Calculated properties

At the HSE level, a substitutional carbon impurity at the oxygen site next to a substitutional hafnium impurity at the zirconium site in m-zirconia (charge +1, spin 1/2, on the O site with 3 Zr at a mean 2.09 Å, about C1 symmetry, nucleus: Zr with 7 O at 2.04 to 2.29 Å, 3.15 Å from the atom with the most spin) (remark: the isotropic part is numerically unsure by about 3 MHz; the isotropic part lacks core polarization) shows a smallest-magnitude principal value of the ⁹¹Zr hyperfine tensor of -14.1 MHz, a zirconium-91 principal hyperfine coupling (intermediate in magnitude) of -14.7 MHz and an A(⁹¹Zr) principal value (largest in magnitude) of -20.6 MHz. At the LAK on r2SCAN geometries level, an O atom (bonded to 4 In; 3.49 Å from the defect) at interstitial H (charge -1; as a hydroxyl; nearest metals Zn at 2.5 Å, In at 2.5 Å, In at 2.7 Å, In at 2.8 Å and In at 3.0 Å) in amorphous In-Ga-Zn-O (In:Ga:Zn = 4:1:1) (remark: such values missed their lab check; a learned potential made the glass; metals trap two of the electrons, and in HSE06 such forms are almost never as stable as charge +1; includes a lasting rearrangement of the glass) shows a ¹⁷O quadrupole coupling C_Q (eQV_zz/h) of 2.76 MHz. At the RPBE on rescaled r2SCAN geometries level, a free-standing 1.25 nm thick (0001) film of palladium silicide (Pd2Si) (space group P-62m, no. 189) (7 atomic planes, Pd/Si termination top and bottom, bulk-truncated distance to the next Pd/Si layer 1.75 Å, 300 K, I ∥ [11-20]) (remark: not checked against measurements) shows a ballistic electrical conductance per unit transverse length of 4.06 G₀/nm, a specific ballistic conductance Gb/A of 0.249 ×10¹⁵ S/m², a ballistic conductance per unit area relative to bulk of 0.694 and a fraction of bulk conductivity at the same constant scattering time of 0.804. At the DD-RSH-CAM level, a substitutional tin impurity at the barium site in rhombohedral barium titanate (space group R3m, no. 160) shows a Sn–O nearest-neighbour bond length for charge +2 of 2.01 Å, a Sn displacement from the ideal lattice site, charge state +2 of 0.91 Å, a Sn–O nearest-neighbour bond length for charge 0 of 2.23 Å and a Sn displacement from the ideal lattice site, charge state 0 of 0.52 Å.